Formula; Space group; Method; Remark; E_mix (ref. Zn2STe and Zn2SSe, both P-4m2) [meV/atom]
S3Se2TeZn6; C2; DFT-LDA; doubtful: it includes the strain energy of another functional's geometry; 3.438